Simulation summary

lithium niobate-type magnesium metatitanate, Cd_{Ti} center, site fraction 1/8; LDA+U; theoretical widest gap near the Fermi level 3.144 eV; theoretical gap between filled and empty levels 0.294 eV; vs experiment: undoped MgTiO3 (geikielite, R-3): band gap 3.7 eV
VRu3Ge2 in P4/mmm, tetragonal, (101) surface, film thickness 8.5 Å; HSE12 (remark: doubtful: it includes the strain energy of another functional's geometry); surface energy 2.67 J/m²
lanarkite (Pb2SO5); evGW0@r²SCAN; theoretical band gap 4.80 eV
MgAg2TiS4 in I-4; LDA (remark: doubtful: it includes the strain energy of another functional's geometry); formation energy -0.91 eV per atom
SrTl in Pm-3m, (110) surface, 8.5 Å film; PET-OMat-S (machine-learned potential); surface energy 0.39 J/m²
Mg2HgZnSe4 in I-42m; PBEsol (remark: doubtful); mean electronic relative permittivity 6.875; long-wavelength refractive index (mean over directions) 2.622
MgRhNiIn in F-43m, cubic; PET-OMat-S (machine-learned potential); formation energy -0.35 eV per atom
MoNi9Ga2 in P4/mmm, neutral Mo-on-Ga antisite, 48-atom cell; BEEF-vdW; density of states within about 0.4 eV of the Fermi level 0.755 states/eV per atom
Ta3V3Si2Ge in P-6, hexagonal; r²SCAN; bulk modulus 202 GPa
RbSnSe2S in P-1, triclinic, Te_{S} center, doped with 10% tellurium; HSE06; theoretical widest gap near the Fermi level 2.097 eV; theoretical gap between filled and empty levels 2.097 eV
LaRuSi2 in P21/m, monoclinic, Y_{La} center, site fraction 1/8; r²SCAN+SOC (remark: doubtful: it includes the strain energy of another functional's geometry); substitution energy -0.03 eV
Mo7Ag in C2/m, monoclinic, neutral Mo_{Ag} center, 32 atoms per supercell; BEEF-vdW; density of states within about 0.4 eV of the Fermi level 0.716 states/eV per atom
Zr2I2BrCl in P1, triclinic; LDA (remark: doubtful: the gap is so narrow that the bands may be inverted); electron effective mass 0.59 electron masses
Au3Ga2Al, film, in (001) orientation,, ~10 Å thick ({001} of the parent tetragonal lattice), outermost Au replaced by Cu; HSE06; density of states within about 0.2 eV of the Fermi level 0.169 states/eV per atom
HfTiAsP in P-3m1, trigonal, (11-20) surface, film thickness 5.4 Å; PBEsol; mean distance to the nearest neighbour 2.421 Å; distance between the film's outermost nuclei 3.974 Å; shortest distance between two atoms 2.298 Å
Ga3AlP3As in Pmm2, Pb substituting for Al, 1 in 4; HSE06; theoretical widest gap near the Fermi level 1.020 eV; theoretical gap between filled and empty levels 0.000 eV